Calculated properties

| crystal | space group | case | method | remark | result |
|---|---|---|---|---|---|
| CaCu4As2 | R-3m | sheared by +4.5% between the [0001] and [1-100] axes | PET-OMAD-S (machine-learned potential) | without LO-TO splitting | top optical phonon 230 cm⁻¹ |
| RuPt3 | Cmmm | - | optB86b-vdW | - | volume 14.9 Å³ per atom |
| CoSF | P3m1 | - | r2SCAN+rVV10 | - | calculated band gap 1.34 eV |
| 2H-CuAlO2 | P6_3/mmc | under uniaxial strain of -4.5% in the [1-100] direction | DFT-r2SCAN | - | energy relative to the unstrained cell 20.27 meV/atom; uniaxial stress, positive in tension -14.50 GPa |
| Mg2La2Li2Si3Ge | C2 | - | DFT-r2SCAN | - | density of states within about 0.2 eV of the Fermi level 0.435 states/eV per atom |
| CaIr2SiPb | I4mm | - | DFT-HSE06 | - | density of states within about 0.2 eV of the Fermi level 0.215 states/eV per atom; shear modulus (Hill average) 61.90 GPa; Young's modulus (Hill average) 154.8 GPa; elastic constant C11 217.1 GPa; elastic constant C12 76.42 GPa; elastic constant C13 62.76 GPa |
| ZnInAlS4 | I-4 | - | DFT-HSE06 | doubtful | hole mass (harmonic mean over directions) 0.587 m_e |
| Co2FeAl | Fm-3m | -3% biaxial strain in the (001) plane | DFT-r2SCAN | - | volume 11.0 Å³ per atom |
| Cs2KRuH6 | Fm-3m | - | DFT-PBEsol | - | lowest optical phonon at the zone centre (negative if imaginary) 66.15 cm⁻¹ |
| ZrGe | Cmcm | (001) plane strained biaxially by -1.5% | HSE12 | - | density of states within about 0.2 eV of the Fermi level 0.258 states/eV per atom; mean Fermi velocity 4.583 10⁵ m/s; energy relative to the unstrained cell 6.917 meV/atom; mean in-plane stress, positive in tension -4.014 GPa |
| RbK2NaI4 | P2/m | - | DFT-PBEsol | without LO-TO splitting | top optical phonon 131 cm⁻¹ |
| Li2LaInO4 | I-42m | - | DFT-r2SCAN | - | lowest optical phonon at the zone centre (negative if imaginary) 153.9 cm⁻¹; mean electronic relative permittivity 4.005; long-wavelength refractive index (mean over directions) 2.001; birefringence (extraordinary less ordinary index) 0.010 |
| Ag2AuSn2 | P3m1 | - | DFT-PBEsol | - | volume 21.4 Å³ per atom |
| Au5In | P-62m | - | MS-B86bl | - | energy of formation -0.10 eV per atom |
| MgYScAl | F-43m | - | HISS | without LO-TO splitting | top optical phonon 267 cm⁻¹ |
| Nb3CoAl3Ga2 | P-62m | - | DFT-HSE06 | - | density of states within about 0.2 eV of the Fermi level 0.331 states/eV per atom; spin polarisation near the Fermi level -5.92 %; largest spin moment on one atom 1.439 μB |